{"formula": "ordered CdSe0.4Te0.6", "sg": "R3m", "case": "P substitutional on Se (P_Se) (site 2 of 2), x_P = 16.7%", "xc": "PBE+D3(BJ)", "remark": "doubtful", "net spin magnetization integrated over the cell [Bohr magnetons]": 0.000, "maximum local spin moment [Bohr magnetons]": 0.000}
{"formula": "ordered In0.5Al0.5As", "sg": "R3m", "case": "neutral antisite Al on the As sublattice (Al_As) (next to 1 Al and 3 In), supercell of 32 atoms", "xc": "PBE+D3", "net spin magnetization integrated over the cell [Bohr magnetons]": 0.004, "maximum local spin moment [Bohr magnetons]": 0.001}
{"formula": "MgCd2Zn3O6", "sg": "C222", "case": "neutral Zn vacancy (site 2 of 2), 24-atom cell", "xc": "vdW-DF-cx", "net spin magnetization integrated over the cell [Bohr magnetons]": 2, "maximum local spin moment [Bohr magnetons]": 0.349}
{"formula": "ordered GaTe0.5Se0.5", "sg": "P3m1", "case": "neutral vacancy on the Ga sublattice (V_Ga) (site 3 of 4), supercell of 32 atoms", "xc": "DFT-LDA", "remark": "doubtful", "net spin magnetization integrated over the cell [Bohr magnetons]": 0.005, "maximum local spin moment [Bohr magnetons]": 0.002}
{"formula": "cadmium tin fluoride CdSnF6", "sg": "R-3", "case": "Sb substitutional on Sn (Sb_Sn), +3% (0001) epitaxial strain, dopant fraction 1/4", "xc": "r2SCAN meta-GGA", "net spin magnetization integrated over the cell [Bohr magnetons]": 1, "maximum local spin moment [Bohr magnetons]": 0.163}
{"formula": "vacancy-ordered double perovskite cesium hexachlorostannate", "case": "neutral Sn interstitial (Sn_i), supercell of 36 atoms", "xc": "r²SCAN+D3(BJ)", "remark": "doubtful: the moment doesn't fit the electron count, so bands are partly filled on this k-mesh", "net spin magnetization integrated over the cell [Bohr magnetons]": 1, "maximum local spin moment [Bohr magnetons]": 0.112}
{"formula": "LiSnCl3 (lithium tin trichloride)", "sg": "R3c", "case": "neutral antisite Li on the Sn sublattice (Li_Sn), supercell of 30 atoms", "xc": "GGA-PBEsol", "remark": "doubtful", "net spin magnetization integrated over the cell [Bohr magnetons]": 1, "maximum local spin moment [Bohr magnetons]": 0.385}
{"formula": "21R-silicon carbide", "case": "Al substitutional on Si (Al_Si) (site 5 of 7), x_Al = 4.76%", "xc": "GGA-PBEsol", "remark": "doubtful", "net spin magnetization integrated over the cell [Bohr magnetons]": 0.161, "maximum local spin moment [Bohr magnetons]": 0.030}
{"formula": "ordered LiTa0.5Nb0.5O3", "sg": "R3", "case": "neutral vacancy on the Ta sublattice (V_Ta), supercell of 40 atoms", "xc": "WC", "net spin magnetization integrated over the cell [Bohr magnetons]": 5, "maximum local spin moment [Bohr magnetons]": 0.826}
{"formula": "ordered Sn0.75Ge0.25O2", "sg": "Pmmm", "case": "P substitutional on O (P_O) (site 4 of 4), substituted fraction x = 1/16", "xc": "GGA-PBEsol", "net spin magnetization integrated over the cell [Bohr magnetons]": 1.028, "maximum local spin moment [Bohr magnetons]": 0.319}
{"formula": "sodium chromium selenide NaCrSe2", "sg": "R-3m", "case": "Mg substitutional on Na (Mg_Na), substituted fraction x = 1/7", "xc": "GGA-PBE", "net spin magnetization integrated over the cell [Bohr magnetons]": 22, "maximum local spin moment [Bohr magnetons]": 3.163}
{"formula": "ordered Mg0.25Cd0.5Zn0.25O", "sg": "Pm", "case": "neutral vacancy on the Cd sublattice (V_Cd) (site 2 of 2), supercell of 32 atoms", "xc": "GGA-PBEsol", "net spin magnetization integrated over the cell [Bohr magnetons]": 2, "maximum local spin moment [Bohr magnetons]": 0.260}